DFT results

| crystal | symmetry | experimental value | functional | result |
|---|---|---|---|---|
| BrHgLiS | Pmma | - | r2SCAN+rVV10 shifted to the HSE06 gap | threshold energy for direct absorption of 1 per micrometer 4.04 eV; theoretical absorption onset energy minus bandgap 0.26 eV; threshold energy for direct absorption of 10 per micrometer 4.56 eV; 589 nm absorption coefficient due to k-conserving transitions 0.00 per μm; theoretical maximum power conversion efficiency of a 0.5 μm thick solar cell from direct absorption 0.0 % |
| BrF8Sb | Pcca | BrF8Sb (phase not stated): formation enthalpy -1773 kJ/mol, or -1.838 eV/atom | r2SCAN+rVV10 | heat of formation -1.89 eV/atom |
| HfIrTi4 | C2/m | - | r²SCAN | average Bader charge of Hf 0.61 e; average Bader charge of Ti 0.60 e; average Bader charge of Ir -3.00 e |
| Ba8Mn8O21 | Pm | - | r2SCAN+U | electron effective mass along a 6.1 m_e; electron mass parallel to the b-axis 30 m_e |
| Ce6S12Sb | R-3 | - | r2SCAN+rVV10 | net magnetization 0.00 μB/atom |
| Bi5La8Sb | I-4 | - | r2SCAN+rVV10 | shortest La–Sb bond length 3.23 Å; shortest La–Bi bond length 3.27 Å |
| CaSb3 | C2/m | - | r2SCAN+rVV10 | theoretical electronic band gap 0.00 eV |
| BaO8P2Pd | C2/m | - | r²SCAN | theoretical direct band gap 1.69 eV |
| BiSe3Si | R-3 | - | r2SCAN shifted to the HSE06 gap + spin-orbit coupling | long-wavelength refractive index 3.43; optical permittivity ε_opt 11.8; refractive index n (λ = 589 nm) 4.17; long-wavelength birefringence 0.276; birefringence at 589 nm 0.408; threshold energy for direct absorption of 1 per micrometer 1.01 eV |
| Ba3Ni4Ge4 | Immm | - | r²SCAN | average Bader charge of Ba 1.20 e; average Bader charge of Ni -0.34 e; average Bader charge of Ge -0.56 e |
| Pa2Pu3ZrN6 | C2/m | - | r²SCAN | Drude plasma energy ħΩ_p 2.60 eV; Fermi-surface rms average of v_F 3.45 ×10⁵ m/s; resistivity–mean free path product (ρλ) 28.1 ×10⁻¹⁶ Ω m²; ħω_p,min 2.25 eV; largest principal value of ω_p 3.14 eV; ρλ product along the best axis 21.2 ×10⁻¹⁶ Ω m² |
| Na3VF6 | P21/c | - | r2SCAN+U | conduction-band density-of-states effective mass 34 m_e; effective density of states at the conduction band edge at 300 K 5.1e+21 cm⁻³; gap to the next-higher conduction band in the same spin channel 0.00 eV; separation between E_c↑ and E_c↓ 1.23 eV; hole density-of-states effective mass 24 m_e; N_V (300 K) 2.9e+21 cm⁻³ |